First-principles data

Q: What does rev-vdW-DF2 give for an adatom of hydrogen on the Al3Ti(110) surface terminated by aluminum atoms (H coverage 10.0 atoms/nm² (7 per cell), most weakly bound adatom at its most stable site, the rest staying adsorbed)?
A: The maximum displacement of a substrate atom due to all H atoms in the supercell is 0.29 Å and the total host strain energy E_strain from all H atoms in the cell is 0.59 eV.

Task: estimate the rev-vdW-DF2 result for Ni/Si-terminated NiSi(010) with O at the transition state for inward diffusion (axes b < a < c, 1.7 O atoms/nm², between its most stable site on the surface and that up to 2.15 Å deep) (remark: a whole plane shifted sideways, so it may depend on the slab's size).
Answer: maximum relaxation distance of any host atom 1.38 Å and lattice distortion energy of the host 2.91 eV

Q: What does rev-vdW-DF2 give for atomic nitrogen on W(100) (most favorable site, 1.2 N atoms nm⁻²)?
A: The maximum relaxation distance of any host atom is 0.40 Å and the lattice distortion energy of the host is 0.63 eV.

Q: What does rev-vdW-DF2 give for the transition state for diffusion of H into the stepped Rh(211) surface (hydrogen coverage 1.4 nm⁻², connecting the most favorable sites on the surface and at most 2.15 Å beneath it)?
A: The maximum relaxation distance of any host atom is 0.20 Å and the lattice distortion energy of the host is 0.31 eV.